DFT results

Formula & Symmetry & Theory & Result \\
\hline
AgCl6U & No. 12 & r²SCAN+rVV10 shifted to the HSE06 gap & refractive index in the long-wavelength limit 2.03; ε_∞ 4.12; index of refraction at 589 nm 2.18; long-wavelength refractive-index anisotropy 0.146; Δn at 589 nm 0.270; optical absorption edge at 1 μm⁻¹ (direct transitions only) 2.55 eV \\
CaMg5(CO3)(PO4)3(OH) & No. 2 & r²SCAN+rVV10 & formation energy from the elements -2.75 eV/atom \\